In₄Ga₄P₇As in Cm, substitutional Pb on the In site (site 1 of 4), site fraction 1/12
functional: PBEsol+D3
remark: doubtful: it includes the strain energy of another functional's geometry
substitution energy E_sub: 1.6 eV

Ti₂CAs in R-3m, (11-20) surface, slab thickness = 4.8 Å
functional: BEEF-vdW
work function φ: 4.6 eV

ordered SnS₀.₅Se₁.₅ in P2/m, nanosheet, 1 layer thick
functional: vdW-DF-C09
remark: doubtful
electron affinity: 5.4 eV

Sc₆Ru₅ in Immm
functional: DFT (r2SCAN)
θD from elastic constants: 302.1 K

Hg₂ZnS₂Se in Cm, substitutional P on the S site (site 4 of 4), site fraction 1/12
functional: hybrid DFT (HSE06)
calculated widest band gap in the vicinity of the Fermi level: 0.800 eV

Pt₄Pd₃ in Immm, neutral Pd vacancy (next to 2 Pd and 10 Pt), 35-atom supercell, Pd-rich conditions
functional: hybrid DFT (HSE06)
remark: doubtful: it includes the strain energy of another functional's geometry
formation energy E_f: 1.1 eV

MgCd2HgTe4 in R3m, (11-20) surface, 4.6 Å film
functional: HISS
calculated lowest direct band-gap energy E_dir: 2.938 eV

ReSTe in P-1, nanosheet, 2L
functional: rVV10
VBM depth below vacuum: 5.1 eV

LaPtAlSi₂ in I4mm, (100) surface, slab thickness = 8.7 Å
functional: BEEF-vdW
DOS within ~0.2 eV of EF: 0.425 states/eV per atom

Nb₃S₄ in P6₃/m, substitutional Ir on the Nb site, site fraction 1/12
functional: DFT (r2SCAN)
substitution energy E_sub: 3.2 eV

In₇GaP₄As₄ in Pmm2, neutral native P interstitial, 32-atom supercell
functional: PBE0
calculated widest band gap in the vicinity of the Fermi level: 1.458 eV
calculated E_gap (HOMO-LUMO): 1.458 eV
total spin magnetic moment of the cell: 1 Bohr magnetons
highest spin magnetic moment among all atomic sites: 0.162 Bohr magnetons

ZnTe in P6₄22, substitutional Hg on the Zn site, 8.33% Hg-doped
functional: hybrid DFT (HSE06)
cell length a: 4.333 Å
c lattice constant: 9.775 Å
mean dopant–neighbour distance over the 4 closest atoms: 2.835 Å
ΔV/V (per-atom volumes): 1.629 %

hexagonal TaB₂, substitutional O on the B site, site fraction 1/16
functional: hybrid DFT (HSE06)
DOS within ~0.4 eV of EF: 0.216 states/eV per atom

Ta5W in Cmmm, (010) surface, 20.8 Å film
functional: r2SCAN+SOC
DOS within ~0.2 eV of EF: 1.138 states/eV per atom

Mg2Cd3S4Se in Imm2, P substituting for S (site 2 of 4), 1 in 20
functional: vdW-DF-cx
total spin magnetic moment of the cell: 1 Bohr magnetons
highest spin magnetic moment among all atomic sites: 0.456 Bohr magnetons

Cr5Al in P4/mmm, (101) surface, 8.2 Å film
functional: BLYP
remark: doubtful: it includes the strain energy of another functional's geometry
E_surf: 2.9 J m-2